First-principles data

Q: What does r2SCAN+rVV10 give for LiAu2P in I41/amd?
A: The calculated electronic band gap is 0.7 eV.

Q: What does r2SCAN+rVV10 give for orthorhombic CsPrCdTe₃ in Cmcm (remark: 4f moments left out)?
A: The magnetic moment per atom is 0.0 μB per atom.